Compound	Symmetry	System	Functional	Upper cut-off frequency enclosing 50% of the integrated spectral thermal conductivity κ(ω) for 100 nm grains [cm-1]	Upper cut-off frequency enclosing 90% of the integrated spectral thermal conductivity κ(ω) for 100 nm grains [cm-1]
CaSnTeO₆	P312	at 600 K	r2SCAN	90	228
CaLa2B10O19	C2	at 600 K	r2SCAN	77	561
BaGa₂Se₄	I422	at 600 K	r2SCAN+rVV10	52	145
AgF₂	Pbcn	at 300 K	r2SCAN+rVV10	46	152
FeTh2S5	C2/c	at 300 K	r2SCAN	45	137
Ca₂Zn₂P₃	C2/m	at 300 K	r2SCAN	70	178
Ca₃Mn₂Si₄O₁₄	C2/c	at 300 K	r2SCAN+U	77	337
Ba₃LaIrO₆	R3̄c	at 600 K	r2SCAN	62	149